Computed values

[rev-vdW-DF2] 3C-silicon carbide: energy difference E(R3m) − E(this phase) = 0.000 eV atom⁻¹, energy difference E(P63mc) − E(this phase) = 0.000 eV atom⁻¹